[transition-state theory on rev-vdW-DF2//r2SCAN+rVV10] Si(100)-(2×1), with one OH and one H on each dimer, and every OH on the same side of the row, etch step (*Si)2(*SiH)Si(OH) + HCl(g) → (*Si)(*SiH)SiCl(OH) + *SiH (HCl breaking the Si-Si back bond), 1.18 nm² cell (remark: r2SCAN+rVV10 missed its lab check on barriers; a lower path may exist): log10 of the rate of crossing the barrier in s⁻¹ (from the gas at 1 Torr, per free site, 25 °C) = -24.8, log10 of the rate of crossing the barrier in s⁻¹ (from the gas at 1 Torr, per free site, 250 °C) = -12.9, log10 of the rate of crossing the barrier in s⁻¹ (from the gas at 1 Torr, per free site, 600 °C) = -6.5, log10 of the rate constant of crossing the barrier in s⁻¹ (from the adsorbed state, 25 °C) = -23.0, log10 of the rate constant of crossing the barrier in s⁻¹ (from the adsorbed state, 250 °C) = -7.5, log10 of the rate constant of crossing the barrier in s⁻¹ (from the adsorbed state, 600 °C) = 0.8